DFT results

r2SCAN gives the (310) C16 Zr$_{2}$Ni surface (no spin) a surface energy of 1.90 J/m².
r2SCAN predicts that the (10-11) surface of PrHfSbO6 [P312] has a surface energy of 1.11 J/m².
r2SCAN predicts that the (10-12) HfZr$_{2}$C$_{3}$ surface [#164] has a surface energy of 1.77 J/m².
r2SCAN+rVV10 predicts that the (11-20) ordered Sn$_{0.2}$Ge$_{0.8}$Te$_{0.8}$Se$_{0.2}$ surface [#160] has a surface energy of 0.47 J/m².